Computed values

| formula | system | theory | remark | bond dissociation energy at 0 K [eV] |
|---|---|---|---|---|
| the gas-phase dissociation Hdmae → dmae + H | parent molecule: 2-dimethylaminoethanol, dmae: 2-dimethylaminoethoxyl radical | B2GP-PLYP-D3(BJ)//ωB97X-D3(BJ) | not checked against measurements | 4.43 |